| crystal | symmetry | theory | result |
|---|---|---|---|
| Mg2Mn2Ta2O9 | P-3c1 | r2SCAN+U | effective mass of electrons in the (001) plane 2.2 m_e; me*[001] 1.1 m_e |
| Zn₂Ir₂NiCoTa₂ | P4̄m2 | r2SCAN | shear modulus 60.0 GPa; Young's modulus 166 GPa; lateral contraction ratio ν 0.38; calculated density 14.6 g/cc; bulk modulus (K) 232 GPa; A^U 4.4 |
| Sr5Bi2Sb2 | Cmce | HSE06 | computed energy gap 0.31 eV |
| Zr3MoMn8 | P1 | r2SCAN | g(EF) 0.87 per eV per atom |